First-principles data

## clean Ru(0001) surface, Cl atom (in BCl2; bonded to B, and to Ru of the surface; one of 2 alike) of reacted BCl3 (split into BCl2 (on Ru) and Cl (on Ru)), coverage 0.99 per nm²
r²SCAN+rVV10 results
remark: other products may be lower
bond length Cl-B: 1.88 Å
bond length Cl-Ru (to the surface): 2.48 Å
height above the adsorbate-free surface's top heavy atom: 2.5 Å